Calculated properties

| Formula | Symmetry | System | Functional | Remark | Result |
|---|---|---|---|---|---|
| gas-phase ion-pair formation e⁻ + Hf(MeCp)(NMe2) → Hf(MeCp)⁺ + NMe2⁻ + e⁻ | - | - | ωB97M-V//ωB97X-D3(BJ) | not checked against measurements; a ground state's spin is unsure; spin-contaminated | thermochemical threshold at 0 K 9.26 eV |
| a-Al2O3 slab with 7.2 surface OH per nm² | - | reaction [CHO2]* + MoO2Cl2 → Cl* + [CHO2]MoO2Cl* at a full inhibitor layer of HCOOH (bound by HCOOH + OH* → CHO2* + H2O; 4.5 per nm²), 1.11 nm² cell | rev-vdW-DF2//r2SCAN+rVV10 | not checked against measurements; one patch of a glass that a learned potential made; other bonds change too; the slab has a lower form | reaction energy from the separated reactants to the adsorbed products -0.37 eV |
| amorphous oxide with a metal composition of In:Ga:Zn = 5:1:6 | - | O atom (bonded to 3 In and 1 Zn; 3.96 Å from the defect) at an O vacancy holding two H (charge 0; as two H on metals; the missing O was bonded to 2 In and 1 Ga; nearest metals Ga at 1.8 Å, In at 2.1 Å, Zn at 3.0 Å, In at 3.2 Å and Zn at 3.4 Å) | DFT (r2SCAN) | such values missed their lab check; a learned potential made the glass; includes a lasting rearrangement of the glass | ¹⁷O NMR quadrupolar coupling parameter C_Q -3.04 MHz; quadrupole asymmetry parameter η 0.83 |
| O_Se in freestanding 1L WSe2 (2H phase, biaxial strain ε = +4%) | - | - | rev-vdW-DF2 | not checked against measurements | zero-charge defect formation energy, reservoirs O2 gas and elemental solid Se -1.25 eV |
| C54 TiSi2 | Fddd | with a the shortest axis and c the longest | DFT (r2SCAN) | not checked against measurements | electron-phonon coupling strength λ 0.299; transport electron-phonon coupling constant λ_tr along a 0.301; electron–phonon transport coupling parameter λ_tr for current along b 0.328; transport EPC constant λ_tr (c axis) 0.296; logarithmically averaged phonon energy ħω_log 30.8 meV |
| wurtzite AlN | P63mc | nearest-neighbor O_N–V_Al pair, in its lowest form at each charge | DFT (r2SCAN) | not checked against measurements | lowest principal value of the elastic dipole tensor for q = -1, E_F = E_VBM (positive = expansive) -3.9 eV; elastic dipole P_mid (intermediate eigenvalue, positive for outward expansion of the crystal), charge -1, E_F = VBM 4.8 eV; largest eigenvalue of the defect force-dipole tensor at charge -1, with the Fermi level at the valence band edge (positive when the defect expands the lattice) 9.6 eV |
| amorphous-phase InGaZnO4 | - | 96 O atoms, defect-free, quenched sample 5 | DFT (r2SCAN) | such values missed their lab check; a learned potential made the glass | overall mean magnitude of the ¹⁷O NMR quadrupolar coupling C_Q 3.53 MHz; site-averaged magnitude of the ¹⁷O NMR quadrupolar coupling C_Q (43 sites with 3 metal atoms in the first coordination shell) 4.73 MHz; site-averaged magnitude of the ¹⁷O NMR quadrupolar coupling C_Q (53 sites with 4 metal atoms in the first coordination shell) 2.56 MHz |
| 2H-MoS2 | - | point defect B_i | r2SCAN+rVV10 with HSE06 band edges | a lower state may be missing | ZPL (h⁺ capture at q = 0) 0.77 eV; Franck–Condon relaxation energy on hole trapping by the 0 charge state 0.84 eV |
| MeOH adsorbed on Ru(0001), with a quarter layer of O in hcp hollows (2×2) | - | coverage 0.99 per nm², intact | r2SCAN+rVV10 | - | shortest adsorbate–surface O–Ru distance 2.22 Å; shortest H-bond donated by the adsorbate (O–H···O, H···acceptor distance) 2.17 Å; largest Δd(C-O) on adsorption 0.022 Å; largest Δd(O-H) on adsorption 0.011 Å; largest Δd(C-H) on adsorption -0.005 Å |
| substitutional As at the Mo site 2.4 Å below the Si-terminated Mo3Si(110) surface | - | - | RPBE on rescaled rev-vdW-DF2 geometries | the same calculation in rev-vdW-DF2 missed its lab check on pure metals | As-on-Mo defect formation energy E_f (chemical potentials: gas-phase AsH3 − 3/2 H2 for As, elemental solid for Mo) 1.52 eV; E_seg (vs. equivalent site 4.1 Å deep, negative when this site is preferred) 0.10 eV |
| wurtzite AlN with 25% Zn and 12.5% Ta on the cation sublattice | - | stress-free, one quasi-random Al30Zn12Ta6N48 cell, single domain | hybrid DFT (HSE06) | the same calculation in r2SCAN+rVV10 missed its lab check | d33 piezoelectric coefficient 8.6 pm/V; d31 piezoelectric coefficient -3.1 pm/V; d15 piezoelectric coefficient -2.6 pm/V; effective piezoelectric coefficient d33,f of a clamped film along c 6.11 pm/V |
| B1 MgO | - | point defect As_Mg | DD-RSH-CAM | - | emission FWHM at 300 K for hole capture in charge state 0 0.92 eV |
| Hf2Si | I4/mcm | 0.2 at.% excess Hf | RPBE + dilute-defect thermodynamics | the same calculation in r2SCAN missed its lab check on diffusion in compounds | effective activation energy of Hf vacancy diffusion along the c axis at 300 °C (formation + migration) 6.41 eV; effective activation energy of Si vacancy diffusion along the c axis at 300 °C (formation + migration) 1.86 eV; Q_eff ∥ c (300 °C, Hf antisite-vacancy pair, formation + migration) 2.31 eV; Q_eff ∥ c (300 °C, Si antisite-vacancy pair, formation + migration) 11.39 eV; total effective activation energy along c for diffusion by vacancy pairs (divacancies) at 300 °C, formation plus migration 5.38 eV; Q_eff (Si interstitial, ∥ c, 300 °C), formation plus migration 6.88 eV |
| C | Fd-3m | Co on C's site | r2SCAN with HSE06 band edges | less sure for a partly filled d or f shell; the host's gap may be too narrow; this method missed its lab check | (+1/0) donor level above the valence band 2.18 eV; (+1/0) donor level below the conduction band 3.12 eV; (0/-1) acceptor level above the valence band 3.54 eV; (0/-1) acceptor level below the conduction band 1.76 eV; (-1/-2) double acceptor level above the valence band 4.75 eV; (-1/-2) double acceptor level below the conduction band 0.55 eV |
| aqueous cleavage of the B-O bond of [B(OH)3-OSiH3]⁻ (a cluster model of borosilicate glass) by water (helped by H3PO4) | - | 3 further explicit waters, etchant at 1 mol/L, dissociative path | LC-ωPBE-D3(BJ)/SMD//B3LYP-D4 | this method missed its lab check | ΔG of the reactant complex vs. separated reactants (25 °C) -20.7 kJ mol⁻¹; Gibbs energy of the first transition state relative to the separated reactants (B-O breaks and 2 H transfers, 25 °C) -3.3 kJ/mol; G_INT − ΣG(isolated reactants) at 25 °C for the bond-broken intermediate with the vacated site unoccupied -35.3 kJ mol⁻¹; G(TS2) − ΣG(isolated reactants) for the B–O bond-forming step at 25 °C 10.9 kJ mol⁻¹; product-complex free energy at 25 °C, referenced to the free reactants 1.3 kJ mol⁻¹ |
| O-vacancy defect in a-In-Ga-Zn-O of metal composition In:Ga:Zn = 1:1:2 (atomic) | - | mean over samples | r2SCAN + transition-state theory | a learned potential made the glass; not checked against measurements | common logarithm of the defect's effective diffusion coefficient in cm² s⁻¹, 100 °C, E_F = E_C, trapping at charge 0 included -18.0; common logarithm of the defect's effective diffusion coefficient in cm² s⁻¹, 200 °C, E_F = E_C, trapping at charge 0 included -14.5; common logarithm of the defect's effective diffusion coefficient in cm² s⁻¹, 300 °C, E_F = E_C, trapping at charge 0 included -12.3; common logarithm of the defect's effective diffusion coefficient in cm² s⁻¹, 400 °C, E_F = E_C, trapping at charge 0 included -10.8 |
| InP(001) 2×2 surface under H coverage | - | reaction CH3(g) + H* → CH4(g) (abstraction by a radical) at a surface P atom, one H on each dimer, 1.39 nm² cell | transition-state theory on r2SCAN+rVV10 | this method missed its lab check on barriers | lg(r/s⁻¹) per free surface site, gas → TS, 1 Torr, 400 °C 4.5; lg(r/s⁻¹) per free surface site, gas → TS, 1 Torr, 550 °C 4.5; lg(r/s⁻¹) per free surface site, gas → TS, 1 Torr, 700 °C 4.6 |
| formation of the MoHF3⁺/H⁻ ion pair in electron collisions with free MoH2F3 molecules | - | - | ωB97M-V//ωB97X-D3(BJ) | not checked against measurements | thermochemical threshold at 0 K 10.52 eV |
| GeSi3 | P-4m2 | interstitial N, an ordered alloy | DD-RSH-CAM | - | nearest-neighbour N–Si distance, charge state +1 1.71 Å; nearest-neighbour N–Si distance, charge state 0 1.74 Å; nearest-neighbour N–Si distance, charge state -1 1.64 Å |
| amorphous Al2O3 on ZnO(11-20) | - | O atom (bonded to 2 Al at 1.77 to 1.85 Å and 1 Zn at 2.09 Å; 0.8 Å into the amorphous Al2O3 from the interface) in a stack | r2SCAN ΔSCF on HSE06 geometries | atoms' shifts narrowly missed their lab check; one small model of the interface; includes this model's interface dipole | O 1s binding energy shift relative to the average inside the ZnO layer 0.31 eV |
| the reaction Ni(CH3NC(CH3)NCH2)* → Ni* + CH3NC(CH3)NCH2* on Ni(111) | - | - | harmonic transition-state theory on RPBE//rev-vdW-DF2 | - | log10 of the forward rate coefficient in s⁻¹ at 200 °C 4.5; log10 of the forward rate coefficient in s⁻¹ at 300 °C 5.9; log10 of the forward rate coefficient in s⁻¹ at 400 °C 6.8; log10 k_b (s⁻¹ per site, unit coverages) at 300 °C 9.5 |
| hydroxylated monoclinic ZrO2(-111), with 4.5 bridging OH per nm² | - | C atom (in C12H33HfN4; bonded to 3 H and N; one of 4 alike) of reacted Hf(NEtMe)4 (turned into C12H33HfN4 (with H from the slab, on O and Zr)), coverage 0.75 per nm² | HSE06 ΔSCF on r2SCAN+rVV10 geometries | its lab check passed, but had no case like this; other products may be lower | C 1s binding energy (referenced to the vacuum level of the adsorbate-free surface, calibrated to one measured line) 290.25 eV |
| freestanding (011)-oriented Hf0.5Zr0.5O2 thin film 8 cation layers thick, cut from the ferroelectric orthorhombic Pca2_1 phase | - | polar axis c, Hf and Zr in alternate planes, with 5 H2O taken up on each face per 37 Å² cell | one-shot HSE06 on r2SCAN+rVV10 orbitals and geometries | not checked against measurements; some molecules are loosely bound and turn easily; sensitive to the arrangement of H; the k-mesh can miss a band edge | EA (bulk band edge, positive polar face) 0.08 eV; electron affinity of the P− face measured from the bulk E_C 2.83 eV |
| a-HfO2 with 6.7 surface OH sites per nm² | - | band of the O-H stretch of hydrogen-bonded OH bonded to Hf (one mode per cell), 1.2 nm² cell | r2SCAN+rVV10 | such values missed their lab check in r2SCAN+rVV10; one small patch, and a learned potential made the glass | harmonic vibrational wavenumber ν̃ 3647 1/cm; harmonic wavenumber after deuteration (H → D) 2656 1/cm |
| B at the Σ3 (112)[1-10] symmetric tilt grain boundary in bcc W | - | one solute atom per 0.74 nm² | DFT (r2SCAN) | not checked against measurements | E_seg^FS (interstitial site in bulk W → most stable site on either fracture surface, negative = bound) -2.78 eV |
| alpha-quartz O2Si | P3221 | nearest-neighbor F_O–V_O pair, charge +1, atom: O with 2 Si at 1.60 to 1.65 Å, 2.4 Å from the defect | r2SCAN ΔSCF | such values missed their lab check | O 1s core-level shift (CLS) referenced to the ideal bulk crystal 1.24 eV; initial-state component of the oxygen 1s XPS chemical shift, referenced to the defect-free host 1.49 eV; screening contribution to the O 1s binding-energy shift with respect to the pristine crystal -0.25 eV |
| gas-phase dissociative ionization e⁻ + SiMe2(NH2)2 → SiMe(NH2)2 + CH3⁺ + 2 e⁻ | - | - | PBE0-D3(BJ)//ωB97X-D3(BJ) | not checked against measurements | thermochemical threshold at 0 K 13.79 eV |
| molybdenum (321) surface with adsorbed CN | - | 1.11 nm² cell | r2SCAN+rVV10//rev-vdW-DF2 | - | adsorbate formation energy, averaged over all adsorbates at 0.9/nm², with respect to CH4(g), NH3(g) and H2(g) 0.47 eV; adsorbate formation energy, averaged over all adsorbates at 2.7/nm², with respect to CH4(g), NH3(g) and H2(g) 0.42 eV; adsorbate formation energy, averaged over all adsorbates at 5.4/nm², with respect to CH4(g), NH3(g) and H2(g) 0.50 eV; adsorbate formation energy, averaged over all adsorbates at 6.3/nm², with respect to CH4(g), NH3(g) and H2(g) 0.67 eV; adsorbate formation energy, averaged over all adsorbates at 8.1/nm², with respect to CH4(g), NH3(g) and H2(g) 0.93 eV; adsorbate formation energy, averaged over all adsorbates at 9.0/nm², with respect to CH4(g), NH3(g) and H2(g) 1.09 eV |
| amorphous oxide with a metal composition of In:Ga:Zn = 3:1:2 | - | O atom (bonded to 2 In and 1 Ga; 3.08 Å from the defect) at interstitial H (charge +1; as a hydroxyl; nearest metals Zn at 2.4 Å, In at 2.5 Å, In at 2.7 Å, Ga at 3.0 Å and In at 3.0 Å) | DFT (r2SCAN) | not checked against measurements; a learned potential made the glass; without the cell's charged background, about 0.2 eV higher per unit of positive charge; with the core hole its sign may differ | O 1s binding energy shift in the initial-state approximation, relative to the O mean in the pristine film -0.31 eV; initial-state chemical shift of the O 1s XPS binding energy from the same atom's defect-free value 0.14 eV |
| H_O (one H on an O site) in amorphous In-Ga-Zn oxide with In:Ga:Zn = 10:1:1 | - | mean over sites | HSE06 (relaxed in HSE06) | a learned potential made the glass; not checked against measurements; in r2SCAN it would probably ionise first at some sites | lowest activation energy for one-step transfer of H from metal to oxygen forming OH, charge +1 1.11 eV |
| sinoite (N2OSi2) | - | point defect Fe_Si, in its lowest form at each charge | hybrid DFT (HSE06) | the supercell may bias an open shell's anisotropy; not checked against measurements | dΔE_f/dε for (001) in-plane biaxial strain (positive in tension), q = -1, ε_F = 0 at the VBM -182 meV/%; linear coefficient of E_f(ε) for uniaxial stress in the [100] direction, ε > 0 in tension, charge state -1, ε_F at the VBM -95 meV/% |
| the gas-phase dissociative electron attachment e⁻ + MoMeCl3 → MoMeCl2 + Cl⁻ | - | - | r2SCAN-D4//ωB97X-D3(BJ) | not checked against measurements | thermochemical threshold at 0 K 0.39 eV |